* monoclinic HfSSe (#11), two-dimensional structure, number of layers: 1: HSEsol electron affinity 5.0 eV